We ran r2SCAN+U on Ca3LaCr2Ti2O12 in #1 and found that its Néel temperature is 112 K, its T_MFA is 169 K, its TCW is 65 K, its magnon energy bandwidth is 75 meV, its spin-wave velocity vsw (maximum) is 8.9 km s⁻¹ and its smallest spin wave velocity is 5.8 km s⁻¹.
We ran DFT (r2SCAN) on YPt4CuAl2 in #166 and found that its Y 4d orbital occupancy per atom is 1.9, its occupied Y 4d band centre relative to EF is -2.33 eV, its Pt 5d orbital occupancy per atom is 9.1, its occupied Pt 5d band centre relative to EF is -3.53 eV, its Cu 3d orbital occupancy per atom is 9.7 and its occupied Cu 3d band centre relative to EF is -2.69 eV.
When CsLa3F10 in #225 is calculated with DFT (r2SCAN), the K/μ is 2.30, the vl is 4.81 km s⁻¹, the vt is 2.52 km s⁻¹, the average sound speed v_avg is 2.82 km s⁻¹, the characteristic Debye temperature Θ is 327 K and the minimal lattice thermal conductivity (k_min) is 0.83 W m⁻¹ K⁻¹.
We ran DFT (r2SCAN) on CaLa2IrO6 in #14 and found that its principal EFG component Vzz at the Ca site is 1.46 ×10²¹ V/m², its electric field gradient asymmetry η at the calcium nucleus is 0.99, its abs(CQ) for Ca is 1.44 MHz, its highest pure quadrupole resonance frequency of calcium is 0.276 MHz, its principal EFG component Vzz at the La site is -11.3 ×10²¹ V/m² and its electric field gradient asymmetry η at the lanthanum nucleus is 0.29.
We ran DFT (r2SCAN) on RbVO2(IO3)2 in #2 and found that its O 2p orbital occupancy per atom is 4.9 and its VBM-referenced center of mass of the occupied O 2p partial DOS is -2.15 eV.
When NaAgPuBr5 in C2/c is calculated with r2SCAN+U, the energy separation between the spin-up and spin-down valence band maxima is 0.52 eV and the absolute difference between majority- and minority-spin CBM energies is 1.51 eV.
We ran DFT (r2SCAN) on Mn6Co5Rh in #71 and found that its mean Bader charge on manganese atoms is 0.53 e, its mean Bader charge on cobalt atoms is -0.44 e and its mean Bader charge on rhodium atoms is -0.99 e.
We ran DFT (r2SCAN) on CaPt(PO4)2 in P-3 and found that its mean atoms-in-molecules (AIM) basin volume for Ca is 12.9 Å³, its mean atoms-in-molecules (AIM) basin volume for Pt is 12.2 Å³, its mean atoms-in-molecules (AIM) basin volume for P is 2.8 Å³ and its mean atoms-in-molecules (AIM) basin volume for O is 13.5 Å³.
When CdZnTe2 in P-4m2 is calculated with r2SCAN+rVV10, the shear modulus G is 18.1 GPa, the elastic modulus (E) is 48.1 GPa, the Poisson ratio (ν) is 0.33, the calculated density is 5.76 g/cc, the bulk modulus (K) is 47.1 GPa and the universal anisotropy index A^U is 0.78.
When CsEuAg2Te4 in #99 is calculated with r2SCAN+rVV10, the ΔEf is -0.85 eV/atom.
When HfZr2As2 in #127 is calculated with DFT (r2SCAN), the density of states at the Fermi energy is 0.37 per eV per atom.
We ran r2SCAN+U on Ti3NbO8 in #12 and found that its C46 is -12.2 GPa.
When Zr6B2CS3 in #12 is calculated with DFT (r2SCAN), the interband imaginary permittivity ε″ at 0.5 eV is 36, the interband imaginary permittivity ε″ at 0.75 eV is 11, the interband imaginary permittivity ε″ at 1 eV is 5.9, the interband imaginary permittivity ε″ at 1.25 eV is 4.2, the interband imaginary permittivity ε″ at 1.5 eV is 4.0 and the interband imaginary permittivity ε″ at 2 eV is 8.6.
We ran DFT (r2SCAN) on LaY2Mg3Ir2Pd in #38 and found that its shear modulus G is 32.0 GPa, its elastic modulus (E) is 85.4 GPa, its Poisson ratio (ν) is 0.33, its calculated density is 7.58 g/cc, its bulk modulus (K) is 86.0 GPa and its universal anisotropy index A^U is 0.39.
When Nb3Cr8Si8 in #62 is calculated with DFT (r2SCAN), the net magnetic moment μ is 0.00 μB per atom.
When Nb2Ni3Si in #166 is calculated with DFT (r2SCAN), the magnetisation μ0M is 0.42 T and the Fermi-level spin polarization is 7 %.
We ran DFT (r2SCAN) on Hf3RhPd2Al3 in #189 and found that its wavelength of the reflectance dip is 470 nm and its reflectance at the local minimum of the reflection spectrum is 41 %.
When CaAg2F6 in P-1 is calculated with r2SCAN+rVV10, the C45 is 7.0 GPa, the C46 is -5.3 GPa and the C56 is -2.7 GPa.
When YCuC in #12 is calculated with DFT (r2SCAN), the plasma frequency is 3.80 eV, the Fermi velocity vF (rms) is 4.62 ×10⁵ m/s, the resistivity–mean free path product (ρλ) is 16.9 ×10⁻¹⁶ Ω m², the smallest principal plasma frequency is 3.19 eV, the ωp,max is 4.28 eV and the ρλ product along the best axis is 12.8 ×10⁻¹⁶ Ω m².
When Hf3Cu4 in #139 is calculated with DFT (r2SCAN), the plasma frequency is 3.90 eV, the Fermi velocity vF (rms) is 4.90 ×10⁵ m/s, the resistivity–mean free path product (ρλ) is 16.8 ×10⁻¹⁶ Ω m², the smallest principal plasma frequency is 2.25 eV, the ωp,max is 4.50 eV and the ρλ product along the best axis is 12.7 ×10⁻¹⁶ Ω m².
We ran hybrid DFT (HSE06) on POCl3 in Pnma and found that its calculated minimum direct energy gap is 6.17 eV and its calculated band gap with SOC is 6.17 eV.
When Pd2TiGe in I4/mmm is calculated with DFT (r2SCAN), the mean atoms-in-molecules (AIM) basin volume for Pd is 16.8 Å³, the mean atoms-in-molecules (AIM) basin volume for Ti is 9.8 Å³ and the mean atoms-in-molecules (AIM) basin volume for Ge is 16.4 Å³.
When Y6Ni2S in #14 is calculated with DFT (r2SCAN), the ΔEf is -0.64 eV/atom.
We ran DFT (r2SCAN) on SrPdP2 in #63 and found that its smallest phosphorus–phosphorus separation d_min is 2.42 angstrom, its Pd–P nearest-neighbor distance is 2.43 angstrom and its Sr–P nearest-neighbor distance is 3.15 angstrom.